First-principles data

We ran r²SCAN on a Rb2NaNiF6(110) slab (space group Fm-3m, #225) (5.9 Å film) (remark: doubtful) and found that its magnetic moment is 0.10 μB/atom.
When the (100) surface of Sr2MnO3Cl (space group P4/nmm) (7.7 Å film) is calculated with LDA, the magnetic moment is 0.57 μB/atom.
We ran PBEsol on a thin film exposing the (110) face of Ir2Co (about 9 Å thick ({100} on the underlying cubic axes)) and found that its magnetic moment is 0.35 μB/atom.
We ran PBEsol on the (110) surface of Ir2Co3 (space group I4/mmm) (3.7 Å film) and found that its magnetic moment is 1.06 μB/atom.
When a CoPt2Cu(100) slab (space group I4/mmm, #139) (7.6 Å film) is calculated with r²SCAN, the magnetic moment is 0.68 μB/atom.
We ran PBEsol+SOC on U2O2Te (space group I4/mmm, #139) and found that its magnetic moment is 1.02 μB/atom.
When a CoAg(11-20) slab (space group P3m1, #156) (4.0 Å film) is calculated with HSE12 (remark: doubtful: the cells may be in different spin or electronic states, so their differences needn't come from the stated change), the magnetic moment is 1.07 μB/atom.
We ran MGGAC on the (100) surface of Ta2VO6 (space group P42/mnm) (4.8 Å film) (remark: not the ground state) and found that its magnetic moment is 0.33 μB/atom.
We ran r²SCAN on quadruple perovskite YMn3Al4O12 (remark: not the ground state) and found that its magnetic moment is 0.60 μB/atom.
When the (311) surface of CrRh3 (space group Pm-3m) (6.8 Å film) is calculated with LDA, the magnetic moment is 0.37 μB/atom.
We ran PBEsol on LaCu2O4 (space group I41/a) and found that its magnetic moment is 0.12 μB/atom.
We ran r²SCAN on TiTaFeCo (space group F-43m) and found that its magnetic moment is 0.47 μB/atom.
When Mg4Zn2CoNiF16 (space group P-1, #2) is calculated with TPSS, the magnetic moment is 0.21 μB/atom.
When the (001) surface of Mn3Si4 (space group I4/mmm) (9.2 Å film) is calculated with PBEsol, the magnetic moment is 0.00 μB/atom.
When a MgFeRhPt(110) slab (space group F-43m, #216) (4.3 Å film) is calculated with HSE06, the magnetic moment is 1.15 μB/atom.
When Ta2CrFe2Ru (space group C2/m, #12) is calculated with PBEsol, the magnetic moment is 0.19 μB/atom.
We ran LDA+U on Nb2VO6 (space group C2/m) and found that its magnetic moment is 0.33 μB/atom.
When Cr2AsPS8 (space group Cm, #8) is calculated with HSE06, the magnetic moment is 0.50 μB/atom.
When the (001) surface of CrSbSe (space group P213) (9.4 Å film) is calculated with PBEsol, the magnetic moment is 1.00 μB/atom.
When a thin film exposing the (001) face of Au3Ag6In2 (about 10 Å thick (on the ordered crystal's own axes), with Co for the outermost Ag) is calculated with HISS, the magnetic moment is 0.35 μB/atom.
We ran PBEsol on a LiBa2RuO6(110) slab (space group Fm-3m, #225) (11.3 Å film) and found that its magnetic moment is 0.07 μB/atom.
We ran PBEsol on a TbRh2B2C(100) slab (space group I4/mmm, #139) (3.8 Å film) and found that its magnetic moment is 1.00 μB/atom.
When Ca2MnI6 (space group P-31m) is calculated with r²SCAN+rVV10, the magnetic moment is 0.56 μB/atom.
When a Mn2Rh3Ge(11-20) slab (space group P-3m1, #164) (6.4 Å film) is calculated with PBEsol, the magnetic moment is 1.41 μB/atom.
We ran LDA on a Rh4CoNi4(110) slab (space group I4/mmm, #139) (10.8 Å film) and found that its magnetic moment is 0.64 μB/atom.
When Co2PdPtNi5 (space group Cm) is calculated with LDA, the magnetic moment is 0.83 μB/atom.
When MgMn2Zn3Se6 (space group P-62m) is calculated with HSE06, the magnetic moment is 0.83 μB/atom.
We ran mTASK on a β-USi2(11-20) slab (10.0 Å film) and found that its magnetic moment is 0.92 μB/atom.
When a CsMnBiCl6(11-20) slab (space group P312, #149) (6.8 Å film) is calculated with r²SCAN, the magnetic moment is 0.56 μB/atom.
We ran r²SCAN+SOC on a HfFeIrGa(110) slab (space group F-43m, #216) (4.3 Å film) and found that its magnetic moment is 0.43 μB/atom.
We ran HSEsol on a Gd2ZrO5(001) slab (space group Cmcm, #63) (16.3 Å film) and found that its magnetic moment is 1.75 μB/atom.
When a thin film exposing the (010) face of TiVO4 (about 8 Å thick ({100} on the underlying tetragonal axes), with S for the outermost O) is calculated with PBEsol, the magnetic moment is 0.17 μB/atom.